SevenNet-0 (machine-learned potential) gives O3TiV in R-3 ((0001) plane strained biaxially by +1%) (remark: not the ground state) a strain energy per atom of 1.379 meV/atom and a mean in-plane stress σ∥ (positive = tensile) of 2.070 GPa.
MACE-MPA-0 (machine-learned potential) gives Fe2Mn in P-3m1 ((0001) plane strained biaxially by +1.5%) a strain energy per atom of 4.879 meV/atom and a mean in-plane stress σ∥ (positive = tensile) of 4.607 GPa.